Q: What does r2SCANh give for RbLiZnCl4 (space group I-4)?
A: The atomic volume is 28.7 Å3/atom.

Task: estimate the DFT (r2SCAN) result for Ta3Ti4N7 (space group R3).
Answer: mass density 9.85 g/cm³, ΔE vs. competing phases 122 meV per atom, atomisation energy per atom 7.01 eV/atom and density of states at the Fermi energy 0.37 per eV per atom

Q: What does r2SCAN+rVV10 give for SrC2O2N2 (space group P21/c)?
A: The formation energy is -1.33 eV/atom.

Task: estimate the DFT (r2SCAN) result for PtSc4B2As (space group I4/mcm).
Answer: formation energy -0.93 eV/atom

Q: What does r2SCAN+rVV10 give for Pb2OF2 (space group P42/mcm)?
A: The mass density is 7.80 g/cm³, the ΔE vs. competing phases is 26 meV per atom and the atomisation energy per atom is 4.20 eV/atom.
Measurements on Pb2OF2 (phase not stated) find a density of 8.16 g/cm³ (tetragonal).

Q: What does DFT (r2SCAN) give for Ru3Ti3Ge2Si (space group P-62m)?
A: The bulk modulus B is 204 GPa.

Task: estimate the r2SCAN+U result for clinopyroxene FeCaGe2O6.
Answer: atomic volume 12.2 Å3/atom

Task: estimate the r2SCANh result for HgHfB2O6 (space group P1).
Answer: atomic volume 11.1 Å3/atom